Calculated properties

According to r2SCAN+rVV10, C2H6 adsorbed on α-cristobalite SiO2(101) with 4.9 Si-CH3 per nm² (coverage 0.61 per nm², intact) (remark: not checked against measurements) has an adsorption energy E_ads (negative = exothermic) of -0.19 eV.